1. MnFeCo6Ni6 (#174): HSE06 (remark: doubtful: it includes the strain energy of another functional's geometry) FeCo3Ni3–MnCo3Ni3 mixing energy (P63/m endmembers as reference) 4.618 meV per atom